DFT results

Ti6N2O [P-31m, no. 162] by SevenNet-0 (machine-learned potential) -> atomic volume 12.3 Å^3/atom
In2AsBi [I-42d] by MS0 -> atomic volume 32.9 Å^3/atom
Be2LiGaSe4 [I-42m] by MACE-MPA-0+D3(BJ) (machine-learned potential) -> atomic volume 19.5 Å^3/atom
ordered Hf0.5Ti0.5Se1.5S0.5 [C2, no. 5] by rVV10 -> atomic volume 23.5 Å^3/atom
Cs2Li4Br5Cl [I-42m, no. 121], pressurized to 1.5 GPa by r2SCAN -> atomic volume 27.3 Å^3/atom
Ti3Ru2Au [P4/mmm, no. 123] by N12 -> atomic volume 15.1 Å^3/atom
ordered RbLiTe0.5Se0.5 [Imma, no. 74], -1% strain applied along the [001] axis by PET-OMat-S (machine-learned potential) -> atomic volume 30.1 Å^3/atom
Zr6Al2GaC3 [C2/m, no. 12] by PBEsol -> atomic volume 16.8 Å^3/atom
KLi2SbSe2S2 [Fmm2, no. 42] by r2SCAN -> atomic volume 25.8 Å^3/atom
Cd2MgSe2Te [Immm, no. 71] by SevenNet-0 (machine-learned potential) -> atomic volume 24.5 Å^3/atom
In2GaAsP2 [I-4m2, no. 119] by r2SCAN -> atomic volume 24.7 Å^3/atom
YAgIn5 [P4/mmm, no. 123] by PBEsol -> atomic volume 23.8 Å^3/atom